Crystal & Symmetry & System & Functional & Remark & Result \\
\hline
gas-phase reaction MoMe6 + H2O → MoMe5(OH) + CH4 & - & - & CCSD(T)//PBE0-D3(BJ) & not checked against measurements; the barrier from the reactants' complex may be much higher & activation enthalpy at 298 K (one step, from separated reactants) 56.4 kJ/mol \\
Pca2₁ ZrO$_2$ with an uncompensated oxygen-vacancy concentration of 3.12% of the O sublattice & - & Zr$_{32}$O$_{62}$ simulation cell under stress-free conditions, homogeneous 180° switching with the roles of the ferroelectric and spacer layers reversed & r2SCAN+rVV10 & not checked against measurements; an electronic state is unsure; a structure wasn't relaxed in its final electronic state & energy of the reversed state relative to the start, with the dopants left in place 13.9 meV per formula unit \\
gas-phase dissociative ionization e⁻ + EtCpH → C7H9⁺ (SMILES C[CH]C1=CC=CC1) + H + 2 e⁻ & - & parent molecule: 1-ethylcyclopentadiene & ωB97M-V//ωB97X-D3(BJ) & - & thermochemical threshold energy at 0 K 9.87 eV \\
Ru & P63/mmc & solute Ag on the (0001) surface, unreconstructed, with the A step (close-packed, with a square microfacet), on the vicinal (01-19) surface with terraces 10.5 Å wide on average, between A and B steps in turn, one Ag per 8.1 Å of step, with Ag as an adatom on the terrace, in an fcc hollow & PBEsol & converged only to about 0.04 eV & change in the work function from the clean surface's -0.25 eV \\
melt-quenched amorphous InGaZnO$_4$ (quench rate 3 K/ps) & - & O atom (neighbours Ga at 1.88 Å (which has 4 O), Ga at 1.89 Å (3 O), Ga at 1.92 Å (4 O); 3.01 Å from the defect) at an O vacancy (charge 0; the missing O was bonded to 1 In and 2 Ga; nearest metals Ga at 1.7 Å, In at 1.9 Å, Ga at 2.4 Å, In at 3.3 Å and Ga at 3.4 Å) & HSE06 ΔSCF on r2SCAN geometries & not checked against measurements; a learned potential made the glass & core-level O 1s binding-energy shift (relative to its element's mean in the defect-free film) 0.06 eV \\
amorphous Si$_3$N$_4$ surface with 4.3 NH$_2$ nm⁻² and 4.3 NH nm⁻² & - & reaction [C5HF6O2]* + Ru(EtCp)2 → EtCp* + [C5HF6O2]Ru(EtCp) (Ru(EtCp)2 = bis(ethylcyclopentadienyl)ruthenium) at a full inhibitor layer of hexafluoroacetylacetone (enol) (bound by Hhfac + NH2* → C5HO2F6* + NH3; 1.7 per nm²), slab cell with a surface area of 1.16 nm² & rev-vdW-DF2//r2SCAN+rVV10 & not checked against measurements; from a constrained structure, not a true saddle; its edge-sharing tetrahedra may be unusually reactive; one patch of a glass that a learned potential made; the slab has a lower form & transition-state energy (relative to the separated reactants) 4.54 eV; activation barrier (from the adsorbed state) 5.11 eV \\
(101) surface of α-cristobalite SiO$_2$ with a single-silanol density of 4.9 nm⁻² & - & etch step (*O)Si(OH)3 + HF(g) → *OH + SiF(OH)3(g) (HF breaking the last Si-O back bond; once the site has reacted with 2 H2O), 1.63 nm² slab model & transition-state theory on rev-vdW-DF2//r2SCAN+rVV10 & r2SCAN+rVV10 missed its lab check on barriers & log10 of the rate of crossing the barrier in s⁻¹ (from the gas at 1 Torr, per free site, 250 °C) -5.3; log10 of the rate of crossing the barrier in s⁻¹ (from the gas at 1 Torr, per free site, 600 °C) -2.5; log10 of the rate constant of crossing the barrier in s⁻¹ (from the adsorbed state, 25 °C) -11.2; log10 of the rate constant of crossing the barrier in s⁻¹ (from the adsorbed state, 250 °C) -1.2; log10 of the rate constant of crossing the barrier in s⁻¹ (from the adsorbed state, 600 °C) 4.2 \\
tetragonal (P42/nmc) Hf0.5Zr0.5O2 with Ca on 9.38% of the cation sites and compensating vacancies on 4.69% of the O sites & - & stress-free, one quasi-random Zr15Hf14Ca3O61 cell & r2SCAN+rVV10 & this method missed its lab check; the tetragonal cell is distorted, and is tetragonal only on average; nearer to cubic than to tetragonal & mean static permittivity (at fixed strain) 25.3; lowest principal static permittivity (at fixed strain) 22.7; middle principal static permittivity (at fixed strain) 25.7; highest principal static permittivity (at fixed strain) 27.6 \\
a-In-Zn-O (cation ratio In:Zn = 1:2) & - & Zn atom (bonded to 4 O; 3.77 Å from the defect) at an O vacancy holding one H (charge -1; as H on metal; the missing O was bonded to 1 In and 2 Zn; nearest metals Zn at 1.8 Å, Zn at 2.0 Å, In at 2.2 Å, In at 3.2 Å and Zn at 3.3 Å) & HSE06 on r2SCAN geometries & such values missed their lab check; a learned potential made the glass; it may ionize in a larger cell; metals trap two of the electrons, and in HSE06 such forms are almost never as stable as charge +1 & quadrupole coupling C_Q of ⁶⁷Zn 18.4 MHz \\
the gas-phase oxidative addition Ru(C2H5)Cp(CO) + Si2H6 → Ru(C2H5)(SiH3)2Cp(CO) & - & - & ωB97X-D3(BJ) & the bond is only partly broken in the product & Si-Si distance (broken bond, in the product) 2.80 Å; Si-Si Mayer bond order (broken bond, in the product) 0.21; Ru-Si distance (shorter new bond in the product) 2.39 Å; Ru-Si Mayer bond order (shorter new bond in the product) 0.77; Ru-Si distance (longer new bond in the product) 2.40 Å; Ru-Si Mayer bond order (longer new bond in the product) 0.77 \\
the gas-phase dissociative electron attachment e⁻ + SeCl(NMe2) → Se(NMe2)⁻ + Cl & - & - & ωB97M-V//ωB97X-D3(BJ) & not checked against measurements & thermochemical threshold energy at 0 K 1.15 eV \\
initially bare HfO$_2$($\bar{1}$11) (monoclinic phase) + 5.3 HBr/nm² adsorbed & - & reaction HBr(g) → HBr(surface, split or whole), A = 1.31 nm² per surface cell & HSE06//r2SCAN+rVV10 & not checked against measurements; a rebuilt layer, which a real surface needn't reach & mean reaction energy (from zero up to this coverage) -1.33 eV; mean reaction energy (from 3.1 per nm² up to this coverage) -0.82 eV \\
CO$_2$* → CO* + O* on Mo(110) with 6.2 × 10¹⁴ O atoms/cm² present beforehand & - & lateral cell area: 1.12 nm² & optB88-vdW//rev-vdW-DF2 & the same calculation in rev-vdW-DF2 missed its lab check on clean surfaces' barriers; the layer rearranges into a higher form than its reference, and a lower one may exist; any barrier to entering the layer is left out & energy of the transition state relative to the gas-phase reactant -0.60 eV \\
hexagonal wurtzite Al$_{0.67}$Sc$_{0.33}$N(0001) slab between the Zr-terminated (111) surfaces of two ZrN electrodes shorted together & - & single-domain film of 8 cation layers, zigzag-chain ordering of the minority cation, abrupt interfaces, rocksalt ZrN coherently strained to the film & self-consistent HSE06 on r2SCAN+rVV10 geometries & not checked against measurements; a hybrid is unreliable in the metal & out-of-plane electric field in the film (negative if it opposes the polarization) -3.6 MV/cm \\
gas-phase electron-impact dissociative ionization Ta(CF$_3$)Cl$_4$ + e⁻ → Ta(CF$_3$)Cl$_3$⁺ (rearranged) + Cl + 2e⁻ & - & - & B2GP-PLYP-D3(BJ)//ωB97X-D3(BJ) & not checked against measurements & thermochemical threshold energy at 0 K 10.43 eV \\
Cd-doped wurtzite ZnO with Cd on 16.7% of cation sites & - & σ = 0, single SQS configuration, Zn$_{40}$Cd$_8$O$_{48}$ & r2SCAN+rVV10 & not checked against measurements & electromechanical coupling kt² 10.0 % \\
pair of neutral Ne and Pd atoms in vacuum & - & most stable electronic state found & scalar-relativistic r2SCAN & - & highest occupied orbital energy (0.2 Å apart) -4.87 eV; highest occupied orbital energy (0.25 Å apart) -4.13 eV; highest occupied orbital energy (0.3 Å apart) -4.17 eV; highest occupied orbital energy (0.35 Å apart) -4.38 eV; highest occupied orbital energy (0.4 Å apart) -4.79 eV; highest occupied orbital energy (0.45 Å apart) -6.52 eV \\
MFM capacitor at V = 0 (film: Pca21 HfO$_2$ (001), both electrodes: VN (111) with V termination) & - & 8 cation planes thick, rocksalt VN coherently strained to the film, sharp interfaces, no domain walls, polarization with respect to cubic fluorite, plane number increasing across the film in the polarization direction & r2SCAN+rVV10 & not checked against measurements & mean cation Bader charge in cation plane 7 2.65 e; mean cation Bader charge in cation plane 8 2.15 e \\
bare Co(0001) & - & band of the umbrella of CH3 bonded to C (one mode per cell) at the reacting site after the step EtSH → SEt* + H* (EtSH dissociates at a bond to H), 0.8 nm² cell & PBEsol & such values missed their lab check in r2SCAN+rVV10; the product may have lower forms & harmonic wavenumber 1330 cm-1 \\
alpha-alumina & R$\bar{3}$c & complex formed by H in an interstitial position and C substituting for Al, charge +2, C1 symmetry, local vibrational mode: the highest of 6, mainly a stretch of O-H & r2SCAN & may depend on the cell's size and k-points & share of the mode's kinetic energy (on the defect's H) 0.94; share of the mode's kinetic energy (on an O 1.01 Å from the defect's H) 0.06; angle of the motion from the c axis (for the defect's H) 34 degrees \\
reaction 1/2 [RhCl(CO)2]2(g) + 4 SiH2Cl2(g) → RhSi(s) + 3 SiHCl3(g) + 2 CO(g) + 5/2 H2(g) & - & - & r2SCAN+rVV10//rev-vdW-DF2 & this method missed its lab check, putting depositions too far uphill & electronic reaction energy -1.08 eV; reaction free energy with each gas at 1 bar (200 °C) -2.87 eV; reaction free energy with each gas at 1 bar (300 °C) -3.20 eV; reaction free energy with each gas at 1 bar (400 °C) -3.52 eV \\
4H-silicon carbide & P6$_3$mc & Mg substituting for Si, 4H polytype, charge 0, spin 1, on the quasi-cubic site of Si, about Cs symmetry, nucleus: Si with 4 C at 1.86 to 1.90 Å, 1.86 Å from the atom with the most spin & DD-PBE0 on HSE06 geometries & - & net spin on the atom (in its Voronoi cell) 0.004 electrons \\
shorted metal-ferroelectric-metal structure of Pca2_1 Hf$_{0.5}$Zr$_{0.5}$O$_2$(001) with Mo(110) as top and bottom electrodes & - & 8 cation planes thick, ordered alloy, bcc Mo strained to fit the film, abrupt single-domain model, polarization counted from cubic fluorite, with 1/6 O removed for each outermost cation at its top interface, polarized away from the top interface & r2SCAN+rVV10 & not checked against measurements & out-of-plane polarization in the film's middle as a share of the bulk's 97 % \\
transformation of Br$_2$ plus Ge(OH)$_2$(SiH$_3$)$_2$ into GeBr(OH)$_2$(SiH$_3$) plus SiH$_3$Br under aqueous conditions & - & 1 mol dm⁻³ in pure water, undissociated forms, no explicit solvent & LC-ωPBE-D3(BJ)/SMD//B3LYP-D4 & checked against only a few measurements & Gibbs energy of reaction at 25 °C -272.3 kJ/mol \\